We ran r²SCAN+rVV10 on the band of the bend of SiH bonded to Ge and two Si (mixed with the bend of SiH bonded to three Si; 2 modes per cell) at the reacting site after the step SiH2Cl2(g) → SiHCl2* + H* (at two bonded surface atoms (bare Ge and bare Ge)) on (110)-oriented silicon with hydrogen surface termination outside the reaction site (lateral cell size 1.3 nm²) (remark: the product may have lower forms) and found that its portion of the band attributable to the stated motion is 65 %.
We ran ωB97M-V//ωB97X-D3(BJ) on the reactant complex of the gas-phase oxidative addition IrCp(CO) + SiH2Cl2 → Ir(SiH2Cl)CpCl(CO) (S = 1) (remark: not checked against measurements; strong spin-orbit coupling is left out) and found that its H$_{rel}$ (298 K, separated reactants as zero) is -13.2 kJ/mol.
We ran r²SCAN+rVV10 on antipolar orthorhombic Pbca ZrO$_{2}$ with a strontium cation fraction of 3.12% and a compensating oxygen-vacancy concentration of 1.56% of O sites (Zr$_{31}$SrO$_{63}$ SQS supercell, one configuration, matched to the polar phase's (001) plane at -3% biaxial strain, own lowest-energy orientation) and found that its Sr effective coordination number is 6.2, its mean bond length at Sr sites is 2.448 Å, its Zr effective coordination number is 6.7, its mean bond length at Zr sites is 2.139 Å, its O effective coordination number is 3.4 and its mean bond length at O sites is 2.138 Å.
When Ge (Fd-3m) with P on 3.12% of the Ge sites (1.4×10²¹ cm⁻³) (periodic array of neutral dopants, at the undoped r2SCAN lattice, no spin-orbit coupling, conduction band edge taken at L) is calculated with LAK on r²SCAN geometries (remark: not checked against measurements), the host-core-aligned shift of the valence band maximum (VBM) with doping is -0.127 eV, the unfolded spectral weight of the valence band maximum is 97 %, the phosphorus character of the valence band edge is 2.3 %, the shift of the conduction band minimum on doping, referenced to the host atomic cores is -0.170 eV, the CBM spectral weight is 95 % and the phosphorus character of the conduction band edge is 4.5 %.
We ran transition-state theory on ωB97M-V//r²SCAN+rVV10 on the reaction O-HfCl3* + H2O → O-HfCl2(OH)* + HCl (co-reactant's ligand exchange; following O-H* + HfCl4 → O-HfCl3* + HCl; the grafted Hf is bonded to one O and one OH of the surface) on amorphous HfO2 with 6.7 OH per nm² (1.19 nm² cell) (remark: r2SCAN+rVV10 missed its lab check on barriers; one patch of a glass that a learned potential made; the barrier may be largely the molecule's release from another site; the products lie above the transition state) and found that its log rate (base 10, s⁻¹ per free site) with the gas at 1 Torr as the initial state, at 200 °C is 0.5, its log rate (base 10, s⁻¹ per free site) with the gas at 1 Torr as the initial state, at 300 °C is 0.8, its log rate (base 10, s⁻¹ per free site) with the gas at 1 Torr as the initial state, at 400 °C is 1.0, its log₁₀ of the first-order rate constant for reaction from the adsorbed state, in s⁻¹, at 100 °C is -1.2, its log₁₀ of the first-order rate constant for reaction from the adsorbed state, in s⁻¹, at 200 °C is 1.7 and its log₁₀ of the first-order rate constant for reaction from the adsorbed state, in s⁻¹, at 300 °C is 3.6.
We ran HSE06 ΔSCF on a Si atom (bonded to 4 O at 1.59 to 1.78 Å; 1.7 Å from the defect's centre; 4.7 Å into the amorphous Si4O5N2 from the interface) at an N vacancy (charge +1; 3.7 Å into the amorphous Si4O5N2 from the interface) in a stack of Si4O5N2 on Si(001) (remark: atoms' shifts narrowly missed their lab check; one small model of the interface; atoms move off their sites; the frozen core made Si's shifts 12% too large in test molecules) and found that its Si 2p core-level shift (CLS) referenced to the same atom in the defect-free cell is 1.77 eV.
When an ordered monolayer of the carboxylic acid C12H24O2 (R-COOH → RCOO* + ½ H2, R = undecyl) on clean Mo(110) (packing density 4.77 molecules/nm², 1 per supercell) is calculated with r²SCAN+rVV10 on rev-vdW-DF2 geometries (remark: not checked against measurements), the work function of the unfunctionalized surface is 4.76 eV.
We ran RPBE-D3//r²SCAN+rVV10 on atomic H adsorbed on a-SiO$_{2}$ with 4.1 OH nm⁻² (coverage of 0.69 nm⁻²) (remark: the same calculation in r2SCAN+rVV10 missed its lab check; one small patch, and a learned potential made the glass; the surface is metastable, as it has a lower form) and found that its adsorption energy E$_{ads}$ (negative = exothermic) is -0.06 eV and its ΔE$_{ads}$ relative to ½ H$_{2}$(g) is 2.23 eV.
When a Ga atom (bonded to 4 O at 1.81 to 1.97 Å) in low-density a-InGaZnO$_{4}$ model with ρ = 4.75 g·cm⁻³ (defect-free quenched configuration #7) is calculated with DFT (r2SCAN) (remark: such values missed their lab check; a learned potential made the glass), the NQCC C_Q for Ga-71 is 48.0 MHz and the EFG asymmetry parameter η is 0.67.
We ran hybrid DFT (HSE06) on the V$_\text{O}$–V$_\text{O}$ pair in HfZrO$_{4}$ [No. 7] (polar orthorhombic phase, Hf and Zr in alternate (001) planes, charge -1, spin 1/2, on the O site with 2 Hf and 2 Zr at a mean 2.19 Å and the O site with 2 Hf and 2 Zr at a mean 2.19 Å, about C1 symmetry, nucleus: O with 2 Hf at 2.04 to 2.13 Å and 1 Zr at 2.16 Å, 3.22 Å from the atom with the most spin) (remark: this charge is never the stable one) and found that its PAW-sphere p spin population of the atom is 0.007 electrons.
We ran r²SCAN+rVV10 on ZrO$_{2}$:Ge (polar orthorhombic, Pca2_1) with Ge on 3.12% of cation sites and 1.56% of O sites vacant, the vacancies uncompensated (fully relaxed at zero stress, one Zr$_{31}$GeO$_{63}$ special quasirandom structure, uniform switching path that exchanges the polar and spacer layers) (remark: not checked against measurements; the band's highest image may be no saddle) and found that its polarization reversal barrier is 45.6 meV per formula unit.
When a near-interface Si dangling bond with three Si neighbours in Al$_{2}$O$_{3}$/SiO$_{2}$/Si(001) (at a depth of 0.5 Å in Si, measured from interface 1 between its upper (001) face and SiO$_{2}$) is calculated with TASK (remark: one site in one model; one charge is only metastable; the same calculation in HSE06 failed its lab check), the (+1/0) charge transition level above the Si VBM is -0.42 eV.
When the reaction O-H* + Si2H6 → O-SiH3* + SiH4 on amorphous Al$_{2}$O$_{3}$ with 7.2×10¹⁴ OH/cm² (cell footprint 1.11 nm², gas pressure set to 10 Pa) is calculated with transition-state theory on HSE06-D3(BJ)//r²SCAN+rVV10 (remark: r2SCAN+rVV10 missed its lab check on sticking probabilities; includes a surface proton's move; one patch of a glass that a learned potential made; other bonds change too; the slab has a lower form), the log₁₀ of the net reaction rate per surface site (s⁻¹) at 150 °C, side reactions ignored is -2.4, the log₁₀ of the net reaction rate per surface site (s⁻¹) at 250 °C, side reactions ignored is -1.9, the log₁₀ of the net reaction rate per surface site (s⁻¹) at 350 °C, side reactions ignored is -1.6 and the log₁₀ of the net reaction rate per surface site (s⁻¹) at 450 °C, side reactions ignored is -1.4.
When gaseous Ni(C8H17N4)2 (C8H17N4 has SMILES CN(C)N=CC=N[N-]C(C)(C)C) (from the crystal with space group P-1, 2 formula units per primitive cell) is calculated with r²SCAN on an unrelaxed geometry taken from a crystal, the energy of the S = 0 state relative to the S = 1 state is 88 kJ/mol.
When one F atom captured by the Al monovacancy in OsAl [No. 221] (F adjacent to 2 Al, after one Os hops from its regular site into the Al vacancy) is calculated with DFT (r2SCAN), the shortest fluorine-aluminum distance is 1.93 Å and the off-centre distance of fluorine from the closest ideal osmium site (vacated) is 0.95 Å.
We ran r²SCAN+rVV10 on (001)-oriented polar orthorhombic Hf$_{0.5}$Zr$_{0.5}$O$_{2}$ (space group Pca2_1) between short-circuited (0001)-oriented hafnium electrodes (8 cation planes thick, ordered alloy, hcp Hf strained to fit the film, abrupt single-domain model, polarization counted from cubic fluorite, planes counted from the interface that the polarization points away from) (remark: not checked against measurements; the electrode is strained by up to 5.1%) and found that its average cation Bader charge in cation layer 1 is 2.29 e, its average cation Bader charge in cation layer 2 is 2.67 e, its average cation Bader charge in cation layer 3 is 2.67 e, its average cation Bader charge in cation layer 4 is 2.67 e, its average cation Bader charge in cation layer 5 is 2.67 e and its average cation Bader charge in cation layer 6 is 2.67 e.
When gaseous TaI2 (name: tantalum diiodide) is calculated with ωB97M-V//ωB97X-D3(BJ) (remark: a ground state's spin is unsure), the ground-state 2S + 1 value is 4.
When a C atom (bonded to 2 H and 2 C; the lower in binding energy of 2 such) of gaseous butanethiol (BuSH) (one molecule in free space) is calculated with PBEsol ΔSCF on r²SCAN+rVV10 geometries, the C 1s core-electron binding energy (CEBE) relative to vacuum after calibration to a single measured line is 290.70 eV and the C 1s XPS peak shift in binding energy, referenced to C with 4 bonded H neighbours in CH$_{4}$ vapour is -0.14 eV.
When the (30-32) twin boundary in WC-type MoP is calculated with RPBE (remark: not checked against measurements), the ideal work of separation is 2.24 J/m^2.
We ran DFT-PBEsol on Sn$_\text{i}$ in cubic GaAs (ground-state configuration along the migration path) (remark: a rival form or path lies close; the same calculation in r2SCAN missed its lab check) and found that its trace of the relaxation volume tensor for q = +2, E$_{F}$ at the VBM is 33.8 Å^3 and its V$_{rel}$ (q = +2, E$_{F}$ = CBM) is 68.1 Å^3.
When gaseous MoCpCl(CO) (name: carbonylchloro(cyclopentadienyl)molybdenum) is calculated with ωB97X-D3(BJ), the Hirshfeld spin population on the Cl atom is 0.13 and the sum of Hirshfeld spin populations on C and O of the carbonyl ligand is 0.15.
We ran rev-vdW-DF2 on an ordered monolayer of the thiol C12H26S (R-SH → RS* + H*, R = dodecyl, H* on a surface anion) on bare (10$\bar{1}$0)-oriented AlN surface (packing density 2.59 molecules/nm², 2 per supercell) and found that its gauche defect count of the molecular tails is 0 per cell, its ⟨N$_{bonds}$⟩ (molecule–surface) is 2 per molecule and its mean d(S_mol–Al_surf) is 2.50 Å.
We ran DFT (LDA) on wurtzite GaN co-doped with Mg (4.17% of cation sites) and Ge (4.17% of cation sites) (unstressed, disorder represented by a single Ga$_{44}$Mg$_{2}$Ge$_{2}$N$_{48}$ quasirandom cell) (remark: the same calculation in r2SCAN+rVV10 missed its lab check) and found that its basal-plane high-frequency permittivity ε$_{∞}$,11, 3 ∥ c is 5.62 and its electronic dielectric constant along [0001] is 5.79.
When an ordered monolayer of the alcohol C4H10O (R-OH → RO* + ½ H2, R = butyl) on clean Co(0001) (packing density 3.81 molecules/nm², 1 per supercell) is calculated with rev-vdW-DF2 (remark: not checked against measurements; uncertain by about 0.2 μB), the change in spin moment of the ferromagnetic slab upon adsorption is 0.1 μB per molecule.
We ran PBEsol + Boltzmann transport on ScNi$_{2}$Si$_{2}$ [No. 139] (remark: the same calculation in r2SCAN missed its lab check) and found that its ρ$_{ph}$ along the a axis at 673 K is 46.7 μΩ-cm, its ρ$_{ph}$ along the c axis at 673 K is 25.3 μΩ-cm and its direction-averaged phonon-limited resistivity at 673 K is 36.4 μΩ-cm.
We ran ωB97X-D3(BJ) on the WO$_{2}$Cl$_{2}$ + N$_{2}$H$_{4}$ → WO$_{2}$(NH$_{2}$NH)Cl + HCl protolysis transition state in the gas phase (reaction path with spin multiplicity 1) and found that its bond-forming H···Cl distance is 1.44 Å and its H–Cl Mayer bond order (forming bond) is 0.68.
When C$_{2}$H$_{2}$ adsorbed on the Rh(211) surface is calculated with optB88-vdW//rev-vdW-DF2 (remark: the same calculation in rev-vdW-DF2 missed its lab check on binding energies), the free energy of adsorption with harmonic vibrational contributions at 200 °C and 10 Pa is -1.72 eV, the free energy of adsorption with harmonic vibrational contributions at 300 °C and 10 Pa is -1.47 eV and the free energy of adsorption with harmonic vibrational contributions at 400 °C and 10 Pa is -1.21 eV.
We ran LDA on r²SCAN+rVV10 geometries on a shorted MIM capacitor with a wurtzite Al$_{0.67}$Sc$_{0.33}$N(0001) dielectric and Al(111) electrodes (8 cation planes thick, ordered alloy with zigzag chains of the rarer cation, fcc Al strained to fit the film, abrupt single-domain model, with 1 N removed and 1 O added for each outermost cation at its top interface) (remark: not checked against measurements; an electrode reconstructed; carriers spilled into the film in r2SCAN+rVV10, so barriers and fields reflect a pinned band edge, not the interface; such voltages were far off in lab checks, mostly with the wrong sign) and found that its V$_{built}$-in (top-electrode minus bottom-electrode electron barrier, zero electric displacement) is -0.72 V.
We ran HSE06-D3(BJ)//r²SCAN+rVV10 on the ligand transfer F* + GaCl3 → Cl* + GaFCl2, which hands Cl to a top Ga atom (originally bonded to 3 F and 2 O) on fluorinated β-Ga2O3(010), with 11.6 F per nm² (1.37 nm² cell) (remark: not checked against measurements; the surface is metastable, as it has a lower form) and found that its adsorption energy of the reactant in the initial state, negative when bound is -1.88 eV and its energy of the adsorbed products relative to the separated reactants, before desorption is -1.46 eV.
We ran DFT (r2SCAN) on Pd$_\text{Ge}$ in zinc-blende GeSi and found that its net atomic charge of Pd from Bader analysis, defect charge state 0 is -1.03 e, its net atomic charge of Pd from Bader analysis, defect charge state -1 is -1.15 e and its net atomic charge of Pd from Bader analysis, defect charge state -2 is -1.31 e.
When a Ga atom (bonded to 4 O; 3.28 Å from the defect) at an O vacancy holding two H (charge +2; as one H on metal and a hydroxyl; the missing O was bonded to 3 In and 1 Ga; nearest metals In at 2.1 Å, Ga at 2.1 Å, In at 2.4 Å, In at 2.6 Å and In at 3.3 Å) in amorphous oxide of In and Ga in the atomic ratio 2:1 is calculated with LAK on r²SCAN geometries (remark: such values missed their lab check; a learned potential made the glass), the NQCC C_Q for Ga-71 is 16.8 MHz.
When an F atom (bonded to Al and Ru of the surface; one of 3 alike) of reacted hexafluorobutadiene (split into 3 × F (on Al and Ru) and C4F3 (on Al and Ru)) on RuAl(110) (clean surface) (surface coverage 1.00 nm⁻²) is calculated with PBEsol ΔSCF on r²SCAN+rVV10 geometries (remark: its lab check passed, but had no case like this; other products may be lower), the Fermi-referenced F 1s XPS binding energy calibrated to a single measured peak is 684.26 eV.